{"formula": "monoclinic Rb₂Cd₂SnTe₄", "sg": "C2/m, #12", "case": "same cell size and shape as Cs₂Cd₂SnTe₄", "xc": "GGA-PBEsol", "remark": "without LO-TO splitting", "maximum zone-center phonon frequency (no LO-TO splitting) [cm-1]": 157}